Simulation summary

Task: estimate the HSE06+D3(BJ) result for Bi2CN17 in P1, no. 1 (two solute atoms far from each other) (remark: doubtful: it includes the strain energy of another functional's geometry).
Answer: energy of the pair relative to the two isolated defects -0.012 eV

Task: estimate the hybrid DFT (HSE06) result for PtAu5Zn2 in Pm, no. 6 (dopants close together) (remark: doubtful: it includes the strain energy of another functional's geometry).
Answer: energy of the pair relative to the two isolated defects -0.163 eV

Q: What does DFT (PBEsol) give for Ta4PdIr11 in P4/mmm, no. 123 (middle pair) (remark: doubtful)?
A: The energy of the pair relative to the two isolated defects is 0.086 eV.

Task: estimate the r2SCAN+SOC result for Ti4CoRu5Ir2Al4 in Imm2, no. 44 (middle pair) (remark: doubtful: it includes the strain energy of another functional's geometry).
Answer: energy of the pair relative to the two isolated defects 0.165 eV

Q: What does DFT (r2SCAN) give for Na2Pb25Se27 in R3m, no. 160 (two solute atoms far from each other) (remark: doubtful)?
A: The energy of the pair relative to the two isolated defects is 0.481 eV.

Q: What does DFT-LDA give for Sr4Sn2PO7 in Cm, no. 8 (dopants close together) (remark: doubtful: it includes the strain energy of another functional's geometry)?
A: The energy of the pair relative to the two isolated defects is -3.833 eV.

Task: estimate the HSE12 result for Y3MnAlPS6 in P1, no. 1 (middle pair) (remark: not the ground state; doubtful: it includes the strain energy of another functional's geometry).
Answer: energy of the pair relative to the two isolated defects 0.751 eV

Q: What does CHGNet 0.3.0 (machine-learned potential) give for Fe2Co19Pd9 in P-62m, no. 189 (middle pair)?
A: The energy of the pair relative to the two isolated defects is 0.004 eV.